First-principles data

Formula	Space group	Case	Functional	Remark	Result
Sr2NO6H3	P-62m, No. 189	Li atom occupying a Sr lattice site (LiSr)	r2SCAN with HSE06 band edges	further charges may be stable	transition level above valence band (0/-1) 1.90 eV; transition level below conduction band (0/-1) 2.84 eV
Tl2Ni3S2	R-3m, No. 166	-	r2SCAN meta-GGA	-	theoretical band gap with spin-orbit coupling 0.00 eV
delafossite copper scandium oxide	R-3m, No. 166	Co atom occupying a Sc lattice site (CoSc)	r2SCAN with HSE06 band edges	-	unpaired electrons (charge 0) 0.00; unpaired electrons (charge -1) 3; unpaired electrons (charge -2) 2
CdCu2SiTeSe3	Cm, No. 8	Te vacancy defect (VTe)	HSE06 hybrid DFT	-	transition level above valence band (+2/0) 0.14 eV; transition level below conduction band (+2/0) 1.24 eV